Computed values

With PBEsol on HSE06 geometries, we obtain for N on O's site next to Zr on Hf's site in monoclinic HfO2 [P21/c] (charge +2, spin 1/2, on the O site with 3 Hf at a mean 2.08 Å, about C1 symmetry) a net spin magnetization summed over all Hf sites of 0.02 electrons, a net spin magnetization summed over all N sites of 0.70 electrons, a net spin magnetization summed over all O sites of 0.28 electrons and a net spin magnetization summed over all Zr sites of 0.00 electrons.